[RPBE//rev-vdW-DF2] surface reaction IrF5_ads → IrF4_ads + F_ads on IrAl(110), Al/Ir termination (remark: this method puts whole depositions too far uphill): ΔE of reaction with adsorbates at infinite separation = -1.15 eV
[transition-state theory on optB88-vdW//r2SCAN+rVV10] a-HfO2 (6.7 OH/nm²), reaction C3H9OSi* + H* → C3H10OSi at a full inhibitor layer of chlorotrimethylsilane (bound by SiMe3Cl + H* → SiC3H9* + HCl; 2.5 per nm²), 1.19 nm² cell (remark: r2SCAN+rVV10 missed its lab check on layers' densities and losses; one patch of a glass that a learned potential made): log10 of the site-normalized net reaction rate in s⁻¹ at 150 °C, with competing channels neglected = -7.5, log10 of the site-normalized net reaction rate in s⁻¹ at 250 °C, with competing channels neglected = -2.6, log10 of the site-normalized net reaction rate in s⁻¹ at 350 °C, with competing channels neglected = 0.7, log10 of the site-normalized net reaction rate in s⁻¹ at 450 °C, with competing channels neglected = 3.1
[r2SCAN with half a core hole] amorphous indium gallium oxide with an atomic In:Ga ratio of 3:1, O atom (of a hydroxyl; neighbours In at 2.13 Å (which has 6 O), Ga at 2.20 Å (5 O), In at 2.25 Å (5 O); H at 0.972 Å; 0.97 Å from the defect) at interstitial H (charge +1; as a hydroxyl; nearest metals In at 2.8 Å, Ga at 2.9 Å, In at 2.9 Å, In at 3.1 Å and In at 3.1 Å), 1 eV broadening, energy scale calibrated to ZnO's measured peak (remark: not checked against measurements; a learned potential made the glass; includes a lasting rearrangement of the glass): O K-edge absorption cross section at the 1st of 3 peaks = 0.82 Mb, peak absorption cross section at the oxygen K edge (2nd peak out of 3) = 1.26 Mb, peak absorption cross section σ_peak at the oxygen K edge (3rd peak out of 3) = 0.88 Mb
[r2SCAN] Σ = 9 (114) symmetric tilt boundary about [1-10] in bcc tungsten decorated with interstitial carbon, one C atom per 0.21 nm² of boundary, pulled along its normal at 0 K with the lateral lattice held, 34-site bicrystal 4.5 Å across at its narrowest with boundaries 13 Å apart (remark: not checked against measurements; usually a few % past an instability): σ_ideal (peak normal tensile stress) = 42.9 GPa